First-principles data

Task: estimate the r²SCAN result for SnGe6Si (I-4) (+2% biaxial strain in the (001) plane).
Answer: volume 24.4 Å³/atom